Computed values

generalized stacking fault at half of the 1/6[112̄] displacement on (111) in a random fcc Cu₀.₈₃₃Al₀.₁₆₇ alloy, no segregation / RPBE on r2SCAN geometries (remark: not checked against measurements) / GSF energy: 126 mJ/m²
adsorbate-free (101̄0) surface of wurtzite-type ZnO, reaction HfCl4 → HfCl3* + Cl* (dissociative adsorption), lateral cell area of 1.34 nm² / HSE06-D3(BJ)//r2SCAN+rVV10 (remark: not checked against measurements) / adsorption energy before reaction (negative if bound): -4.24 eV / reaction energy from separated reactants to product: -3.96 eV
bare monoclinic-phase HfO₂ (1̄11) substrate, F atom (bonded to Hf of the surface; accepting an H bond from O) of reacted HF (split into F (on Hf) and H (on O)), surface coverage 0.76 nm⁻² / PBEsol ΔSCF on r2SCAN+rVV10 geometries (remark: not checked against measurements; other products may be lower) / ΔBE(F 1s) vs. F bonded to H in HF(g): -5.08 eV
amorphous AlF₃, reaction Al(CH3)* + 2 F* → Al vacancy + AlF2(CH3)(g) at a top Al atom (originally bonded to 5 F), A = 1.39 nm² per surface cell / HSE06-D3(BJ)//r2SCAN+rVV10 (remark: not checked against measurements; one site of one small amorphous model) / E_des of the etch product: 3.76 eV
third transition state in the aqueous cleavage of the Si-H bond of Si(OSiH3)3-H (a cluster model of silicon's native oxide) by OH⁻ with N(CH3)4⁺, 3 further explicit waters, etchant at 1 mol/L, its parts already together, associative path; at this point: H transfer / ωB97M-V/SMD//B3LYP-D4 / IAO charge on the central Si atom: 1.93 e / leaving H atom charge (IAO): -0.65 e
Si-rich a-SiN:H with 13 at.% H (Si₅₂N₅₆H₁₆ model), reaction Si-N + H2O → Si-OH + H-N of one molecule with one Si-N bond, local geometry of one bond chosen for a low-lying saddle point: length 1.78 Å, target Si attached to 3 N and 1 Si, departing N attached to 3 Si at 103° and 113° relative to the bond / r2SCAN+rVV10 (remark: this method missed its lab check on reaction energies; the glass is a bond-switching model) / E(product) − E(empty glass) − E(free molecule): -0.96 eV
low quartz (silica), complex formed by a Hf atom occupying a Si lattice site and a F atom occupying an O lattice site (Hf_{Si}–F_{O}), q = -1 / r2SCAN / Bader partial charge q on one silicon atom lying 4.1 Å from the defect center: 3.22 e
RuAl(110)/TiN(111)/RuAl(110) sandwich with CsCl-type RuAl and 7 atomic planes of Ti-terminated rock-salt TiN, written from the bottom layer up, lattice-matched with 6:10:6 surface cells, strains up to 1.6%, close-packed rows misoriented by 19° at the lower interface and 19° at the upper / RPBE (remark: the same calculation in r2SCAN missed its lab check; an idealized interface) / work of adhesion between the TiN and the upper RuAl: 4.04 J/m^2
bare W(110), ordered monolayer of the thiol C11H22S (R-SH → RS* + ½ H2, R = undec-10-enyl), 4.72 molecules per nm², 1 per cell / BEEF-vdW on rev-vdW-DF2 geometries (remark: not checked against measurements) / energy change per molecule on reaction of the gas with the uncoated surface (negative if energy is released): -2.78 eV / work function of the surface without the monolayer: 5.07 eV
clean Ru(0001) surface, HfCl4 adsorbed on a full inhibitor layer of 1-hexyne (bound by BuCCH → C6H9* + ½ H2; 6.3 per nm²), less one molecule per cell,, slab cell with a surface area of 1.57 nm² / rev-vdW-DF2//r2SCAN+rVV10 (remark: not checked against measurements) / molecular ΔE_ads (negative for binding): -0.32 eV
clean anatase TiO₂(101), surface Ti atom (bonded to 5 O, and to O of the adsorbate; 0.7 Å below the adsorbate-free surface's top heavy atom) beside intact adsorbed MeOH, surface coverage 0.86 nm⁻² / PBEsol ΔSCF on r2SCAN+rVV10 geometries (remark: less sure for a transition metal in a compound) / Ti 2p3/2 binding energy shift relative to the substrate peak: 0.04 eV
reaction [Ga(C₂H₆O₇P₂)(H₂O)₄]⁺(aq) ⇌ [Ga(C₂H₆O₇P₂)(OH)(H₂O)₃](aq) + H⁺(aq), ligand, in any protonation state: 1-hydroxyethane-1,1-diphosphonate / PBE0-D3(BJ)/SMD//B3LYP-D4 with no outer waters and a literature proton hydration energy (remark: the same calculation in ωB97M-V/SMD missed its lab check; the method's mean absolute error on like measurements is 4.1 log units) / pKa value at 25 °C: 3.2
reaction Mo(C₂H₅)F₄* + H* → MoF₄* + C₂H₆* on the Mo(110) surface / optB88-vdW//rev-vdW-DF2 (remark: this method puts whole depositions too far uphill) / Δ_rE for separately adsorbed species: -0.12 eV
amorphous InGaZnO₄ surface at a coverage of 6.9 OH per nm², surface Zn atom (bonded to 4 O; 2.5 Å below the adsorbate-free surface's top heavy atom) beside the adsorbed product of the step O-AlMe2* + H2O → O-AlMe(OH)* + CH4 (earlier: AlMe3 monomer binds at O-H and loses Me as CH4), surface coverage 0.86 nm⁻² / PBEsol ΔSCF on r2SCAN+rVV10 geometries (remark: its lab check passed, but had no case like this; one small patch, and a learned potential made the glass; the surface is metastable, as it has a lower form; the product may have lower forms) / Zn 2p3/2 binding energy shift relative to the substrate peak: 0.15 eV
SiCl2OC(CH3)(CHC(CH3)(O)) adsorbed on Si-terminated PtSi(011) (axes b < a < c) / optB88-vdW//rev-vdW-DF2 (remark: the same calculation in rev-vdW-DF2 missed its lab check; some starts fell apart, so it may be short-lived) / ΔE_f (references: CH₄(g), H₂O(g), SiH₄(g), HCl(g), H₂(g)): -0.04 eV
gaseous GeCl2(SMe2), name: dichloro(dimethyl sulfide)germanium / ωB97X-D3(BJ) / shortest center-to-ligand Ge-Cl distance: 2.227 Å / maximum centre-to-ligand Ge–Cl distance: 2.240 Å / internuclear separation R(Ge–S): 2.529 Å / Cl–Ge–Cl angle: 99 ° / min ∠Cl-Ge-S: 88 ° / ∠(Cl–Ge–S)_max: 91 °
wz-GaN:Zn,Ta with 16.7% Zn and 8.33% Ta as percentages of all cation sites, zero external stress, single Ga₃₆Zn₈Ta₄N₄₈ SQS cell, concerted ferroelectric switching via layered hexagonal geometry / LDA (remark: the same calculation in r2SCAN+rVV10 missed its lab check; real films switch at far lower fields) / intrinsic coercive field for forward switching, from the steepest slope of the energy path: 33.6 MV/cm / E_c,int from the path's maximum slope, backward direction: 32.4 MV/cm
gas-phase dissociation Hguan → guan + H, parent molecule: N,N'-diisopropyl-N'',N''-dimethylguanidine, guan: the neutral radical of the N,N'-diisopropyl-2-dimethylamidoguanidinato ligand / r2SCAN-D4//ωB97X-D3(BJ) (remark: not checked against measurements) / bond strength (BDE, 0 K): 3.89 eV
WC-type zirconium monotelluride / PBEsol + Boltzmann transport with electron-phonon scattering (remark: the same calculation in r2SCAN missed its lab check on Hall coefficients for a constant mean free path; its Fermi surface is small, so slight doping could change this greatly; may not be converged) / ordinary R_H at 295 K (H ∥ a, low-field limit, negative if electron-like): 878 ×10⁻¹⁰ m³/C / ordinary Hall coefficient R_0 in the low-field limit (T = 295 K, H ∥ c, negative for electrons): 163 ×10⁻¹⁰ m³/C / directional mean of the ordinary Hall coefficient for ω_cτ ≪ 1 at 295 K (R_H < 0 for electrons): 640 ×10⁻¹⁰ m³/C / phonon-limited Hall mobility at 295 K from direction-averaged transport coefficients: 1700 cm²/(V s)
subsurface N interstitial at the Al-terminated RuAl(100) surface, N: 1.4 at./nm², strongest-binding site ≤ 2.15 Å deep / RPBE on rescaled rev-vdW-DF2 geometries (remark: the same calculation in rev-vdW-DF2 missed its lab check on pure metals) / formation energy of absorbed N from gas-phase NH₃ with 3/2 H₂(g) as by-product (negative means exothermic): 2.56 eV / energy relative to the N adatom: 1.91 eV
HfO2 on In-terminated InAs(001), O atom (bonded to 1 Hf at 2.05 Å and 2 In at 2.10 to 2.13 Å; at the interface) in a stack / HSE06 (remark: one small model of the interface) / ground-state intrinsic atomic orbital charge q_IAO of O: -0.83 e
interstitial F at the coincidence interface of Si-terminated CoSi2(111) with bcc Ta(110), lowest-energy interstitial site, 1 solute atom per 1.22 nm², 5:8 surface-cell match, 24.7° rotation, Ta strains of 0.5% and -1.5% / r2SCAN (remark: not checked against measurements; an idealized interface, with no sites tried inside the Ta) / interstitial segregation energy with respect to bulk CoSi₂ (negative if segregation is exothermic): -2.36 eV
single Ta atom on unsupported 1H-phase WSe₂ monolayer with a pore left by removing one W and its full shell of six Se / RPBE on r2SCAN+rVV10 geometries (remark: the same calculation in r2SCAN+rVV10 missed its lab check; may not be converged; the empty opening is metastable) / transition-state energy for penetration relative to the free atom: -8.40 eV / transition-state energy for passing through the sheet, relative to an adatom on the pristine sheet: -7.21 eV
aluminum nitride (No. 186), (101̄0) cleavage with H occupying interstitial sites on the fracture plane, wurtzite, 12.95 H atoms/nm² (2 per primitive surface cell), charge-neutral supercell, cleaved across an interlayer spacing of 1.79 Å, both faces terminated by Al and N / r2SCAN (remark: the guests' form in the crystal is probably only metastable; on a k-mesh that may miss the band edges) / theoretical E_g (rigid opening δ = 0.25 Å): 4.79 eV / theoretical E_g (rigid opening δ = 0.45 Å): 4.43 eV / theoretical E_g (rigid opening δ = 0.65 Å): 4.02 eV / theoretical E_g (rigid opening δ = 0.9 Å): 3.47 eV / theoretical E_g (rigid opening δ = 1.4 Å): 2.58 eV / theoretical E_g (rigid opening δ = 2.2 Å): 1.97 eV
fluorinated bixbyite In₂O₃(111) with 10.1 F/nm², etch step *InF4 + *O + HF(g) + HF(g) → *InF4-F + *O-H + HF(g) (HF splitting its H-F bond over InF4 and O, with a second HF as the proton's relay), A = 1.78 nm² per surface cell / rev-vdW-DF2//r2SCAN+rVV10 (remark: not checked against measurements; a barrierless path may exist; a higher saddle may lie on the way; the saddle covers only a later part of the step; the saddle covers only part of the step; the saddle may be that of another motion; the surface has many forms, and lower ones may exist) / E_a,rev (from the adsorbed products): 0.36 eV
the reaction BH2Cl* → BH2* + Cl* on Rh(111) / harmonic transition-state theory on optB88-vdW//rev-vdW-DF2 (remark: the same calculation in rev-vdW-DF2 missed its lab check on barriers) / log10(k_f/s⁻¹) at 200 °C: 8.4 / log10(k_f/s⁻¹) at 300 °C: 9.2 / log10(k_f/s⁻¹) at 400 °C: 9.7 / common logarithm of the rate constant of the back reaction in s⁻¹ per site, at 300 °C and unit coverages: 5.7 / log10 of the reactive uptake coefficient per gas-surface collision at T = 300 °C: 0.0
O adatom defect in free-standing monolayer WSi₂N₄ / HSE06 / ground-state charge for electron chemical potential at midgap: -1 e / highest accessible stable charge state q: 0.00 e / lower end of the range of stable charges: -2 e
AlH(N(CH3)2)2 adsorbed on Al/Co-terminated CoAl(110) / rev-vdW-DF2 (remark: some starts fell apart, so it may be short-lived) / r(Al–H) within the adsorbate: 1.90 Å
aqueous cleavage of the Si-Ge bond of SiH-Ge at a corner of a ten-atom cage cut from silicon and capped with H, as on a (111) face, with Si elsewhere (a cluster model of SiGe) by OH⁻, plus 3 explicit H2O, etchant conc. 1 M, proceeding associatively on a path other than the lowest found / ωB97M-V/C-PCM//B3LYP-D4 (remark: this method missed its lab check; rough, as a constrained structure stands in for a saddle; ωB97M-V's barriers for Ge and SiGe are far above those from measured etch rates) / ΔG‡(25 °C, largest rise from reactants or any earlier minimum): 53.8 kJ mol⁻¹
HfCl₄/β-Si₃N₄(0001) with 6.0 F nm⁻² and 6.0 NH nm⁻², undissociated, 0.67 molecules/nm² / RPA@PBEsol//r2SCAN+rVV10 (remark: not checked against measurements) / adsorption energy (negative if bound): -0.48 eV
gaseous IrOBr4, name: tetrabromooxoiridium / ωB97M-V//ωB97X-D3(BJ) / spin multiplicity of the ground state: 2
baddeleyite (zirconium dioxide), interstitial Zr (Zrᵢ), most stable configuration of each charge state / r2SCAN (remark: a doubtful state; not checked against measurements) / ε(+3/+4) − E_v: 2.19 eV / pressure coefficient of the (+4/+3) charge transition level with respect to the valence band edge: -9 meV/GPa / pressure derivative of the (+4/+3) level depth below the conduction-band minimum: 10 meV/GPa